crystal, symmetry, theory, calculated change of the functional's gap to the ZrBeSi-type form [eV], change of volume to the ZrBeSi-type form [%]
ZrAuIn, F-43m, the relaxation of a second structure type (r²SCAN), -0.60, -10.6
half-Heusler LiAlSi, -, the relaxation of a second structure type (r²SCAN), -0.31, -8.2
half-Heusler YNiBi, -, the relaxation of a second structure type (r²SCAN), -0.31, -0.5
cubic MgPdTe, "F-43m, No. 216", the relaxation of a second structure type (r²SCAN), 0.00, -0.3